First-principles data

Task: estimate the r²SCAN result for MgSc3Mn2 (P4/mmm) (remark: doubtful: it relaxed to a cell whose proportions differ from the given one's by over 8%).
Answer: aggregate shear-wave velocity V_S 3.053 km/s and Debye temperature (elastic) 366.8 K

Q: What does PET-OMAD-S (machine-learned potential) give for SrCa3Au2Sb2 (P-4m2)?
A: The aggregate shear-wave velocity V_S is 1.936 km/s and the Debye temperature (elastic) is 216.1 K.

Task: estimate the r²SCAN result for alpha-Ga2O3 (R-3c).
Answer: aggregate shear-wave velocity V_S 3.985 km/s and Debye temperature (elastic) 621.7 K
Experiment gives Ga2O3 (C2/m) a Debye temperature of 738 K.

Task: estimate the GGA-PBEsol result for CoMoN2 (P63mc).
Answer: aggregate shear-wave velocity V_S 3.926 km/s and Debye temperature (elastic) 615.3 K